Calculations on Be(NH<sub>2</sub>)<sub>2</sub> (Ibam) with the Bethe-Salpeter equation (on r2SCAN's bands) yield a BSE binding energy of the lowest singlet exciton of 0.792 eV, a first bright exciton energy above S<sub>1</sub> of 0.000 meV, a splitting between the lowest singlet and the first non-dark singlet of 0.000 meV, a total oscillator strength of the lowest bright exciton of 1.31 per nm³, a lowest bright exciton oscillator strength for optimally polarised light of 3.9 per nm³ and a singlet–triplet exchange splitting of the lowest exciton of 128.5 meV.

Experiment gives Hg3S2Cl2 (I213) a band gap of 2.56 eV (indirect). With HSE06, we obtain for corderoite (Hg<sub>3</sub>S<sub>2</sub>Cl<sub>2</sub>) (I2<sub>1</sub>3) a theoretical band gap of 3.1 eV.

With r2SCAN, we obtain for KPd<sub>2</sub>Se<sub>3</sub> (P-3m1) a theoretical Kane parameter E<sub>p</sub> for the transition across the lowest direct bandgap of 0.38 eV.

With r2SCAN+rVV10, from the optical spectrum, we obtain for Pb<sub>2</sub>NbS<sub>2</sub> (R3m) a plasma frequency of the Drude term of 5.38 eV.

Calculations on La5AcIn2 (I4/mmm) with PBEsol with the coupling to phonons yield an electronic specific heat coefficient γ of 75.98 mJ/(mol K²).

Calculations on Rb<sub>2</sub>SnS<sub>3</sub> (C2/c) with a learned potential, harmonic, on a structure that the potential relaxed and DFT didn't yield a MLIP-predicted lowest ω<sub>opt</sub>(Γ) (< 0 if imaginary) of 48 cm-1, a MLIP highest zone-center phonon frequency without the non-analytical correction of 396 cm-1, a phonon ω<sub>min</sub> over cell-doubling q (ML potential, < 0 if imaginary) of -23 cm-1, a wavenumber of the largest imaginary mode from a machine-learned force field (written as negative, 0 if absent) of -23 cm-1 and a maximum phonon frequency (machine-learning potential) of 409 cm-1.

Calculations on AgMgF<sub>5</sub> (C2/c) with r2SCAN with independent particles and HSE06's gap yield an ion-clamped dielectric constant within the independent-particle approximation (IPA) of 3.39, a spread in the absorption edge across light polarizations of 0.02 eV and a photovoltaic efficiency limit for an absorber thickness of 500 nm of 10.6 %.

With PBEsol, we obtain for ZrSiS (P4/nmm) a logarithmic average phonon frequency ω<sub>log</sub> of 29.7 meV and a λ × mean-squared phonon energy of 136 meV².